Simulation summary

GW (G₀W₀@r²SCAN) predicts that the indium gallium aluminum arsenide In3Ga2AlAs6 in C222, #21 has a calculated smallest direct gap of 0.936 eV.
TASK gives Cd3HgS2Se2 in R3m, #160 (sheared by +2.25% between the [0001] and [11-20] axes) a calculated smallest direct gap of 1.211 eV.